Simulation summary

formula & symmetry & method & remark & enthalpy of formation [eV/atom] \\
\hline
Hf4Si2CN & P-3m1, No. 164 & r2SCAN & - & -1.02 \\
Ca3Cd4In2 & C2/m, No. 12 & PET-OMAD-S (machine-learned potential) & - & -0.42 \\
SiSb4Se7 & P-3m1, No. 164 & HSE06 & doubtful: it includes the strain energy of another functional's geometry & -0.17 \\
HfCr3Al2C2 & P3m1, No. 156 & AM05 & - & -0.25 \\
TiRuPt2Si5 & P3m1, No. 156 & r²SCAN-L & doubtful: it includes the strain energy of another functional's geometry & -0.42 \\
CaNi2Pd2Al6 & Amm2, No. 38 & r2SCAN & - & -0.65 \\
AgCu2Ru5 & Cm & SOGGA & doubtful: it includes the strain energy of another functional's geometry & 0.33 \\
ordered Cd0.5Hg0.5S0.25Te0.75 & P3m1, No. 156 & LAK & doubtful: it includes the strain energy of another functional's geometry & -0.30 \\